1. W(110) with its terrace covered by 0.9 O per nm², etch step *W + *O → WO(g) (the W is an adatom, and takes O from the terrace), surface area of 1.13 nm² per cell: rev-vdW-DF2//r2SCAN+rVV10 (remark: not checked against measurements; a higher saddle may lie on the way) activation energy 1.30 eV, backward barrier from the adsorbed product state 0.53 eV
2. hydrogen-terminated silicon (110) with one Si-H bond per top-layer atom, etch step (*Si)(*SiH)2SiH + HF(g) + H2O(g) → (*Si)(*SiH)SiHF + *SiH2 + H2O(g) (HF breaking the Si-Si chain bond, with H2O as the proton's relay), simulation cell of 1.25 nm²: HSE06-D3(BJ)//r2SCAN+rVV10 with a ωB97M-V cluster correction (remark: r2SCAN+rVV10 missed its lab check on barriers; a lower path may exist) E(TS) − E(adsorbed reactants) 2.31 eV, relative TS energy (separated reactants = 0) 1.67 eV, backward barrier from the surface-bound products 2.16 eV
3. amorphous Si3N4 with 4.3 NH2 and 4.3 NH per nm², reaction N-H* + WCl5 → N-WCl4* + HCl, 1.16 nm² cell: rev-vdW-DF2//r2SCAN+rVV10 (remark: r2SCAN+rVV10 missed its lab check on barriers; includes a surface proton's move; its edge-sharing tetrahedra may be unusually reactive; one patch of a glass that a learned potential made; other bonds change too; the slab has a lower form) E<sub>TS</sub> − E<sub>IS</sub>, with the adsorbed state as initial state (IS) 0.77 eV
4. otherwise H-covered Ge(001)-2×1, reaction SbH3(g) → SbH2* + H* (dissociative adsorption) at the two atoms of one dimer (bare Ge and bare Ge), 2.56 nm² cell: rev-vdW-DF2//r2SCAN+rVV10 (remark: r2SCAN+rVV10 missed its lab check on barriers) surface reaction barrier from the adsorbed reactant, E<sub>act</sub> 0.45 eV, saddle-point energy relative to the separated reactants -0.17 eV, reverse barrier 1.56 eV
5. a-Si:H (10% H, H<sub>12</sub>Si<sub>108</sub> cell), reaction Si-Si + NH3 → Si-NH2 + H-Si of one molecule with one Si-Si bond, at one 2.48 Å bond picked for a low transition state, with the attacked Si bonded to 1 H and 3 Si, and the leaving Si to 4 Si at angles of 101°, 118° and 126° to the bond: r2SCAN on r2SCAN+rVV10 geometries (remark: barely checked against measurements; a learned potential made the glass; other bonds change too; probably about 0.2 eV too low, to judge by coupled cluster on molecules; the highest of 2 saddles; includes the molecule's move from another atom, where it may react more easily) energy barrier relative to the most stable pre-reaction complex at the bond 1.46 eV
6. otherwise clean Si0.5Ge0.5(001)-2×1, strained to the lattice of Si (−2.0%), reaction Cl* + H* → HCl(g) (recombinative desorption) at the two atoms of one dimer (Si-Cl and Ge-H), 2.36 nm² cell: r2SCAN+rVV10 (remark: this method missed its lab check on barriers; no saddle was found; one random arrangement of the alloy) activation energy 2.50 eV, effective energy barrier including the desorption step (largest climb from any state to any later state) 2.50 eV
7. hydroxylated (101) surface of α-cristobalite SiO<sub>2</sub> with 4.9 single silanol groups nm⁻², etch step (*NH)3SiF + HF(g) → (*NH)2SiF2 + *NH2 (HF breaking the Si-N back bond; NH in place of three of the site's O neighbours), surface area of 1.63 nm² per cell: ωB97M-V//r2SCAN+rVV10 (remark: r2SCAN+rVV10 missed its lab check on barriers) forward activation barrier starting from the adsorbed reactant 1.16 eV, transition-state energy vs. reactants at infinite separation 0.54 eV, reverse barrier 1.06 eV
8. amorphous WO3 with 4.1 OH per nm² (a model of tungsten's native oxide), reaction O-H* + Hf(MeCp)2Me(OMe) → O-Hf(MeCp)2(OMe)* + CH4 (Hf(MeCp)2Me(OMe) = methoxo(methyl)bis(methylcyclopentadienyl)hafnium), 1.46 nm² cell: r2SCAN+rVV10 (remark: this method missed its lab check on barriers; an approximate top, which may be no true saddle; one patch of a glass that a learned potential made) E<sub>TS</sub> − E<sub>IS</sub>, with the adsorbed state as initial state (IS) 0.62 eV, E<sub>TS</sub> − E(separated reactants) -0.79 eV
9. 4H-SiC(000-1), otherwise H-terminated, reaction C2H2(g) → C2H2* (addition to dangling bonds; one C atom bonds to each site) at two neighbouring top atoms (bare C and bare C), A = 0.98 nm² per surface cell: HSE06-D3(BJ)//r2SCAN+rVV10 (remark: r2SCAN+rVV10 missed its lab check on barriers; a spin crossing wasn't calculated; its electronic state is in doubt) surface reaction barrier from the adsorbed reactant, E<sub>act</sub> 0.15 eV, saddle-point energy relative to the separated reactants -0.13 eV, reverse barrier 4.62 eV
10. bare Rh(111), reaction Et* + H* → C2H6 (ligand's removal by adsorbed hydrogen; following C2H6 → Et* + H*), 0.99 nm² cell: rev-vdW-DF2//r2SCAN+rVV10 (remark: not checked against measurements; its electronic state is in doubt; r2SCAN+rVV10's magnetism here may be an artefact) activation energy 0.51 eV, backward barrier from the adsorbed products 0.58 eV
11. amorphous HfO<sub>2</sub> film surface carrying 6.7 fluorine atoms per nm², ligand transfer F* + HCOOH → HCOO* + HF, which hands HCOO to a top Hf atom (originally bonded to 5 F and 1 O), surface area of 1.19 nm² per cell: rev-vdW-DF2//r2SCAN+rVV10 (remark: r2SCAN+rVV10 missed its lab check on barriers; a lower path may exist; one patch of a glass that a learned potential made; the barrier may be largely the molecule's release from another site; the surface is metastable, as it has a lower form) forward activation barrier starting from the adsorbed reactant 1.09 eV, transition-state energy vs. reactants at infinite separation -0.20 eV, backward barrier from the adsorbed product state 0.41 eV, overall activation barrier including product desorption (maximum energy increase from any state to a subsequent one) 1.24 eV
12. bare Ru(0001) slab, reaction SiMe2Cl2 → SiC2H6* + Cl* + Cl* (SiMe2Cl2 = dichlorodimethylsilane), A = 1.01 nm² per cell: optB88-vdW//r2SCAN+rVV10 (remark: r2SCAN+rVV10 missed its lab check on barriers) E<sub>TS</sub> − E<sub>IS</sub>, with the adsorbed state as initial state (IS) 0.51 eV, E<sub>TS</sub> − E(separated reactants) -0.21 eV
13. AlN(0001) with 75% of the surface Al atoms terminated by OH and 25% by H<sub>2</sub>O, etch step *Al + *OH + HF(g) → *Al-F + H2O(g) (HF turning OH into H2O), surface area of 1.00 nm² per cell: HSE06-D3(BJ)//r2SCAN+rVV10 (remark: not checked against measurements; other bonds change too; the polar slab has an unscreened field; the surface is metastable, as it has a lower form) forward activation barrier starting from the adsorbed reactant 0.61 eV
14. clean TiN(100), reaction MoF6 → MoF5* + F* (dissociative adsorption), A = 1.16 nm² per surface cell: RPBE//r2SCAN+rVV10 (remark: r2SCAN+rVV10 missed its lab check on barriers; a higher saddle may lie on the way; a structure isn't fully relaxed; its electronic state is in doubt; the path was followed in a higher electronic state) surface reaction barrier from the adsorbed reactant, E<sub>act</sub> 0.83 eV, saddle-point energy relative to the separated reactants -2.13 eV, reverse barrier 2.37 eV
15. amorphous Si<sub>2</sub>N<sub>2</sub>O with surface coverages of 1.7 nm⁻² for NH<sub>2</sub>, 3.4 nm⁻² for OH and 3.4 nm⁻² for NH, reaction Ru(tmm)(CO)3 → Ru(tmm)(CO)2* + CO (Ru(tmm)(CO)3 = tricarbonyl(trimethylenemethane)ruthenium), A = 1.18 nm² per cell: r2SCAN+rVV10 (remark: this method missed its lab check on barriers; its edge-sharing tetrahedra may be unusually reactive; one patch of a glass that a learned potential made; the slab has a lower form) E<sub>TS</sub> − E<sub>IS</sub>, with the adsorbed state as initial state (IS) 1.69 eV, E<sub>TS</sub> − E(separated reactants) 0.96 eV